Task: estimate the r2SCAN result for ZrFe4Ge2 (space group Pnnm).
Answer: on-site magnetic moment m_Zr -0.14 μ_B and on-site magnetic moment m_Ge -0.03 μ_B

Task: estimate the r2SCAN+U result for Sr$_{2}$FePuO$_{6}$ (space group P2$_{1}$/c).
Answer: magnitude of the Fe spin magnetic moment with spin-orbit coupling 3.98 μ_B, magnitude of the Pu spin magnetic moment with spin-orbit coupling 2.72 μ_B and net spin magnetisation including spin-orbit coupling 7.83 μB per formula unit

Q: What does r2SCAN give for AgCu3S2 (space group Ibam)?
A: The shear modulus of elasticity is 6.2 GPa, the modulus of elasticity is 17.8 GPa, the ν is 0.45, the ρ is 5.28 g/cm³, the bulk modulus of elasticity is 49.3 GPa and the universal elastic anisotropy index is 1.8.

Task: estimate the r2SCAN shifted to the HSE06 gap result for ScGa(BO$_{3}$)$_{2}$ (space group R$\bar{3}$).
Answer: RI at 589 nm (polarization ⊥ c) 1.85 and refractive index n$_{c}$ at 589 nm 1.79